Computed values

* clean Cu(111) surface, reaction Ir(MeCp)(chd) → C12H14Ir* + H* (by C-H scission; Ir(MeCp)(chd) = (1,3-cyclohexadiene)(methylcyclopentadienyl)iridium) at a full inhibitor layer of aniline (bound by aniline → C6H6N* + ½ H2; 5.4 per nm²), less one molecule per cell,, lateral cell area: 1.48 nm²: optB88-vdW//r2SCAN+rVV10 (remark: not checked against measurements) transition-state energy referenced to the reactants at infinite separation 2.15 eV, barrier height measured from the adsorbed state 2.94 eV, transition-state energy difference between the inhibited and uninhibited surfaces (inhibited − uninhibited, each at its best site) 1.76 eV, final-state energy with products adsorbed, relative to reactants at infinite separation 1.70 eV
* bare Ru(0001), reaction HfCp2Me2 → C12H15Hf* + H* (by C-H scission; HfCp2Me2 = bis(cyclopentadienyl)dimethylhafnium) at a full inhibitor layer of butanal (bound by butanal → C4H7O* + ½ H2; 3.8 per nm²), less one molecule per cell,, 1.57 nm² cell, gas at 10 Pa: transition-state theory on rev-vdW-DF2//r2SCAN+rVV10 (remark: not checked against measurements; an unconfirmed saddle; assumes that the H is carried off; with estimated vibrations) log₁₀ of the net reaction rate per surface site (s⁻¹) at 150 °C, side reactions ignored 3.9, log₁₀ of the net reaction rate per surface site (s⁻¹) at 250 °C, side reactions ignored 2.8, log₁₀ of the net reaction rate per surface site (s⁻¹) at 350 °C, side reactions ignored 1.8
* a-HfO₂ (6.7 OH/nm²), HfCl4 adsorbed on a full inhibitor layer of isopropanol (bound by iPrOH + OH* → C3H7O* + H2O; 5.0 per nm²), A = 1.19 nm², P = 10 Pa: transition-state theory on HSE06-D3(BJ)//r2SCAN+rVV10 (remark: not checked against measurements; one patch of a glass that a learned potential made; with estimated vibrations) log10(θ) at adsorption-desorption equilibrium for the intact molecule, 250 °C, reactions ignored -7.9
* clean W(110) surface, reaction MoCl5 → MoCl5* (between the inhibitors) at a full inhibitor layer of butanethiol (bound by BuSH → C4H9S* + ½ H2; 6.1 per nm²), less one molecule per cell,, lateral cell area: 1.48 nm²: rev-vdW-DF2//r2SCAN+rVV10 (remark: not checked against measurements; the inhibitors move aside, over an unknown barrier; the reference layer relaxed to a lower form) final-state energy with products adsorbed, relative to reactants at infinite separation -3.82 eV